According to ωB97M-V/SMD//B3LYP-D4 with no outer waters, RuF5(OH)²⁻ (aq) (spin-1 octahedral complex) has a minimum Ru–F Wiberg bond order of 0.37, a highest ruthenium–fluorine Wiberg bond order of 0.53 and a Wiberg bond order of the Ru–hydroxide bond of 0.67. At the ωB97M-V/SMD//B3LYP-D4 with no outer waters level, aqueous [RuF2(OH)2(H2O)2] (octahedral, triplet) shows a minimum Ru–F Wiberg bond order of 0.53, a highest ruthenium–fluorine Wiberg bond order of 0.54, a lowest Wiberg index between ruthenium and a hydroxo ligand of 0.76, a highest Wiberg bond index (WBI) between Ru and a hydroxide ligand of 0.77, a Ru–O_w Wiberg bond index (min) of 0.25 and a highest WBI among the Ru–H2O bonds of 0.26. According to ωB97M-V/SMD//B3LYP-D4 with no outer waters, RuF5(H2O)²⁻ (aq) (octahedral structure, 2S + 1 = 2) has a minimum Ru–F Wiberg bond order of 0.37, a highest ruthenium–fluorine Wiberg bond order of 0.41 and a Ru–OH₂ bond order (Wiberg) of 0.26.